Calculated properties

| formula | symmetry | case | functional | γ_surf [J/m²] |
|---|---|---|---|---|
| Fe6ScGe6 | #191 | (0001)-oriented surface | DFT (r2SCAN) | 1.38 |
| FeSiB | #63 | (131)-oriented surface | DFT (r2SCAN) | 0.95 |